Al$_3$CuIr(11-20) surface (P3m1), 8.4 Å film | revPBE | calculated band gap: 0.00 eV
monoclinic InSe (C2/m) | HSE06@PBE | calculated band gap: 1.09 eV [expt.: InSe (phase not stated): band gap 1.32 eV (0 K)]
corundum-type Ga$_2$O$_3$(0001) surface, 6.8 Å film | revTPSS | ionization potential: 7.10 eV
W2S3Te (Pmn21), sheet, 2 layers | PBE0@PBE (remark: doubtful) | ionization potential: 6.34 eV